With r2SCAN, we obtain for AuGaPt2 (No. 123) a stiffness coefficient c11 of 282 GPa, a stiffness coefficient c12 of 159 GPa, a stiffness coefficient c13 of 176 GPa, a stiffness coefficient c33 of 283 GPa, a stiffness coefficient c44 of 81.0 GPa and a stiffness coefficient c66 of 83.9 GPa.

With r2SCAN, we obtain for Ga2La2Ni (No. 12) a stiffness coefficient c44 of 13.7 GPa, a stiffness coefficient c55 of 35.7 GPa, a stiffness coefficient c66 of 9.0 GPa, a stiffness coefficient c15 of -2.0 GPa, a stiffness coefficient c25 of -2.1 GPa and a stiffness coefficient c35 of -10.3 GPa.

With r²SCAN+rVV10, we obtain for AgBiP2S6 (No. 2) a stiffness coefficient c24 of 7.0 GPa, a stiffness coefficient c25 of 0.5 GPa, a stiffness coefficient c26 of 4.2 GPa, a stiffness coefficient c34 of 10.4 GPa, a stiffness coefficient c35 of -5.1 GPa and a stiffness coefficient c36 of 2.4 GPa.

With r²SCAN+U, we obtain for CrCuF7Na2 (No. 62) a stiffness coefficient c44 of 24.5 GPa, a stiffness coefficient c55 of 30.6 GPa and a stiffness coefficient c66 of 38.7 GPa.

With r2SCAN, we obtain for Hf4TiRh3 (Pmmm) a stiffness coefficient c11 of 224 GPa, a stiffness coefficient c12 of 128 GPa, a stiffness coefficient c13 of 130 GPa, a stiffness coefficient c22 of 219 GPa, a stiffness coefficient c23 of 135 GPa and a stiffness coefficient c33 of 230 GPa.

Calculations on Ag3SnSr4 (No. 25) with r2SCAN yield a stiffness coefficient c44 of 16.9 GPa, a stiffness coefficient c55 of 12.5 GPa and a stiffness coefficient c66 of 22.7 GPa.

Calculations on C28H20Fe2N4O20Sr (No. 2) with r²SCAN+rVV10 yield a stiffness coefficient c45 of 4.2 GPa, a stiffness coefficient c46 of -0.5 GPa and a stiffness coefficient c56 of 0.5 GPa.

With r2SCAN, we obtain for AsPdZr (No. 59) a stiffness coefficient c44 of 56.7 GPa, a stiffness coefficient c55 of 79.3 GPa and a stiffness coefficient c66 of 72.0 GPa.

Calculations on CrMnTa (No. 74) with r2SCAN yield a stiffness coefficient c44 of 80.1 GPa, a stiffness coefficient c55 of 89.0 GPa and a stiffness coefficient c66 of 87.7 GPa.

With r2SCAN, we obtain for Al5Ni6Ti (No. 71) a stiffness coefficient c44 of 115 GPa, a stiffness coefficient c55 of 45.5 GPa and a stiffness coefficient c66 of 125 GPa.

With r2SCAN, we obtain for ClNd3O8Si2 (No. 62) a stiffness coefficient c44 of 48.3 GPa, a stiffness coefficient c55 of 62.2 GPa and a stiffness coefficient c66 of 22.4 GPa.

With r2SCAN, we obtain for S3Sc2 (No. 2) a stiffness coefficient c24 of 0.2 GPa, a stiffness coefficient c25 of 2.7 GPa, a stiffness coefficient c26 of -0.5 GPa, a stiffness coefficient c34 of 0.2 GPa, a stiffness coefficient c35 of -0.1 GPa and a stiffness coefficient c36 of 0.2 GPa.

Calculations on CaY5Al3 (P63/mcm) with r2SCAN yield a stiffness coefficient c11 of 104 GPa, a stiffness coefficient c12 of 44.3 GPa, a stiffness coefficient c13 of 21.4 GPa, a stiffness coefficient c33 of 97.3 GPa and a stiffness coefficient c44 of 40.0 GPa.

With r²SCAN+rVV10, we obtain for C14H26CdN2O12 (No. 2) a stiffness coefficient c44 of 24.2 GPa, a stiffness coefficient c55 of 7.3 GPa, a stiffness coefficient c66 of 4.7 GPa, a stiffness coefficient c14 of -3.3 GPa, a stiffness coefficient c15 of 1.7 GPa and a stiffness coefficient c16 of 1.2 GPa.

Calculations on O11Sn4Sr4 (No. 6) with r2SCAN yield a stiffness coefficient c11 of 251 GPa, a stiffness coefficient c12 of 86.3 GPa, a stiffness coefficient c13 of 91.9 GPa, a stiffness coefficient c22 of 202 GPa, a stiffness coefficient c23 of 69.2 GPa and a stiffness coefficient c33 of 243 GPa.

Calculations on Co2Ga3 (No. 164) with r2SCAN yield a stiffness coefficient c11 of 238 GPa, a stiffness coefficient c12 of 99.1 GPa, a stiffness coefficient c13 of 69.6 GPa, a stiffness coefficient c33 of 322 GPa, a stiffness coefficient c44 of 68.1 GPa and a stiffness coefficient c14 of -12.4 GPa.